With r2SCAN with HSE06 band edges, we obtain for Cl_O in Ca1 O2 [#15] an emission width at 300 K (electron capture at charge 0) of 0.78 eV.
With HSE06, we obtain for Br on C's site in C [Fd-3m] an emission width at 300 K (hole capture at charge 0) of 0.54 eV.
Calculations on the (112) Ce1 P2 Rh2 surface [#129] (top layer Rh, then P) with r2SCAN yield a moment within spheres of topmost atoms (Ce) of 0.92 μB.
Calculations on the (0001) Mg2 S8 Ti1 Y3 surface [#166] (top layer a half layer of Ti, then Mg, from the bulk band edges) with r2SCAN yield an ionization energy of 4.40 eV.
Calculations on the (01-15) surface of BaNi2(AsO4)2 [R-3] (ending in O over O, from the bulk band edges) with HSE06 yield an ionization energy of 8.42 eV.
Calculations on YTe3 [Cmcm] with r2SCAN+rVV10 yield a layer spacing in the crystal of 12.87 Å and a shortest contact between layers of 4.31 Å.
With HSE06, we obtain for the (0001) Ba3 Gd4 O9 surface [#155] (top layer Gd, then 3 O, from the bulk band edges) an ionization energy of 2.71 eV.
With HSE06, we obtain for N on O's site in cubic Y2O3 [Ia-3] a net spin moment (charge +4) of 1 μB, a net spin moment (charge +2) of 1 μB, a net spin moment (charge 0) of 1 μB and a net spin moment (charge -1) of 0 μB.